First-principles data

| crystal | symmetry | system | functional | theoretical E_gap [eV] | experimental value |
|---|---|---|---|---|---|
| C3 Ge1 Si4 | P-43m | biaxially strained by +3% in the (001) plane | DFT (r2SCAN) | 0.00 | - |
| anatase titanium(IV) oxide | I41/amd | biaxially strained by +3% in the (001) plane | GW (G0W0@PBEsol) | 3.37 | unstrained TiO2 (anatase, I41/amd): band gap 3.2 eV |
| fcc elemental ruthenium | - | - | BLYP | 0.00 | Ru (hexagonal, P63/mmc): band gap 0 eV (a metal, no gap) |
| ordered Al0.75In0.25P | Amm2 | Imm2-type ordering | revTPSS | 1.39 | - |